{"compound": "threefold-coordinated Si atom bonded to two Si and one O near the interface in HfO2 on Si(001) with a nitrided SiO2 interlayer", "system": "0.4 Å into the Si from interface 1, the upper (001) face of Si against SiO2", "method": "DFT-HSE06", "remark": "one site in one model; this method failed its lab check", "vertical level above valence band of Si (charge -1 to 0) [eV]": 0.57, "relaxation energy after the vertical transition (charge -1 to 0) [eV]": 0.54, "mass-weighted displacement ΔQ between the charge states (0/-1) [amu^½ Å]": 3.5}
{"compound": "near-interface H interstitial in SiO2/Si(110)", "system": "0.0 Å into the Si from interface 2, bonded to 1 O at charge +1, bonded to 1 Si at charge -1", "method": "DFT-HSE06", "remark": "one site in one model; one charge is only metastable; its depth differs with its charge; this method missed its lab check; includes rebonding", "vertical level above valence band of Si (charge 0 to +1) [eV]": -0.12, "relaxation energy after the vertical transition (charge 0 to +1) [eV]": 1.27, "mass-weighted displacement ΔQ between the charge states (+1/0) [amu^½ Å]": 6.0}